First-principles data

## BeZnSTe(010) surface (Cm, No. 8), 5.8-Å-thick slab
DFT-LDA results
electron affinity: 4.12 eV

## HfO2 (P42/nmc), (100) surface, 8.8 Å film
GGA-PBE results
electron affinity: 1.75 eV
lab value: HfO2 (phase not stated): electron affinity 2.5 eV